First-principles data

chalcopyrite In0.5Ga0.5P (I-42d, no. 122) by DFT-r2SCAN → calculated density 4.48 g/cm3, energy above the convex hull of competing phases 12 meV/atom, cohesive energy per atom 3.44 eV/atom
Ac6AsS5 (P-3m1, no. 164) by DFT-r2SCAN → volume per atom 29.2 Å^3/atom
RbNb2O4 (Amm2, no. 38), (011) face by DFT-r2SCAN → surface formation energy 0.89 J/m^2
Ba2CaMoO6 (I4/m, no. 87) by DFT-r2SCAN → formation enthalpy -2.95 eV/atom
Ti3Cu4Sn4 (P-42m, no. 111), (111) face by DFT-r2SCAN (remark: may be polar) → surface formation energy 1.41 J/m^2
YMnSi (P4/nmm, no. 129), elements: metals by DFT-r2SCAN → energy cost of the most favourable interchange of two atoms of different species 2.83 eV
Cs6Pb5InBr18 (P-1, no. 2), (014) face by r2SCAN+rVV10 → surface formation energy 0.24 J/m^2
Zr24Sn7TeO64 (P-43m, no. 215) by DFT-HSE06 → calculated band gap 3.77 eV
ScAlO3 perovskite (Pnma) by G₀W₀@r2SCAN, before the exciton → calculated QP gap Eg (G₀W₀, no e–h interaction) 7.66 eV
NiTi7O16 (P21/m, no. 11) by r2SCAN+U → modulus of rigidity 66 GPa, Young's modulus of elasticity 178 GPa
Ag6HgAl6O13 (P-1, no. 2) by DFT-r2SCAN → calculated density 6.83 g/cm3, energy above the convex hull of competing phases 50 meV/atom, cohesive energy per atom 4.92 eV/atom
CsTa3SnSb4 (P6/mmm) by r2SCAN+rVV10 → volume per atom 29.4 Å^3/atom
Na2Sr5Ca4Sn3O4 (Cmmm) by r2SCAN+rVV10 → magnetic moment 0.00 μB per atom
Cu2ZnSiS4 (Pmn21, no. 31), Ni at the Cu position (Ni_Cu) by r2SCAN, against HSE06's band edges → donor level below the CBM 1.99 eV, acceptor energy level EA measured from the top of the valence band 1.91 eV, deepest defect transition level, from the nearer of the VBM and CBM 0.76 eV, acceptor-related emission peak energy 1.68 eV, classical capture barrier 3.18 eV
KZnAs (P63/mmc, no. 194) by r2SCAN+rVV10 → calculated density 3.87 g/cm3, energy above the convex hull of competing phases -100 meV/atom, cohesive energy per atom 2.48 eV/atom
Ni2GeSi3 (P4/nmm) by DFT-r2SCAN → volume per atom 13.6 Å^3/atom
Be6BCl3F12 (R-3m, no. 166), (0001) face by DFT-r2SCAN → surface formation energy 0.41 J/m^2
ErCd2 (P6/mmm, no. 191) by DFT-r2SCAN → modulus of rigidity 36 GPa, Young's modulus of elasticity 91 GPa
LiB6C (Cmce, no. 64) by DFT-r2SCAN → formation enthalpy -0.26 eV/atom
Bi2NiMn2O8 (C2/m, no. 12) by r2SCAN+U+rVV10 (remark: the magnetic order is undecided) → magnetic moment 0.00 μB per atom
CuTaWO6 (P-421m, no. 113) by DFT-HSE06 → formation enthalpy -2.12 eV/atom
Re3I5Cl4 (P21/m, no. 11) by DFT-r2SCAN → magnetic moment 0.00 μB per atom
SrCaLaCu2ZnSi3 (P63mc, no. 186) by DFT-r2SCAN → magnetic moment 0.00 μB per atom
BiTaO3 (Fd-3m, no. 227) by DFT-r2SCAN → K0 160 GPa
scheelite-type PbWO4 by DD-r2SCANH with spin-orbit coupling → minimum direct energy gap less the fundamental gap with the dielectric-dependent hybrid DD-r²SCANH 0.12 eV
MnPd7 (Fm-3m, no. 225) by DFT-r2SCAN → formation enthalpy -0.20 eV/atom
Ti2TaO3 (P-62m), (10-11) surface by DFT-r2SCAN → surface formation energy 1.30 J/m^2
Hf3WC4 (R-3m, no. 166) by DFT-r2SCAN → volume per atom 11.8 Å^3/atom
BaY2GeO3N2 (Fmmm, no. 69) by PBE0 → volume per atom 13.7 Å^3/atom
LiCa3CuO6 (R-3c, no. 167) by DFT-HSE06 → calculated min. direct gap 1.72 eV
Hf3Ru2Tl2 (I4/mmm, no. 139) by DFT-r2SCAN → calculated density 13.50 g/cm3, cohesive energy per atom 5.48 eV/atom, total DOS at the Fermi energy 0.442 per eV per atom
Ba2MoO4 (I4/mmm, no. 139), (001) face by r2SCAN+rVV10 → work function Φ 1.58 eV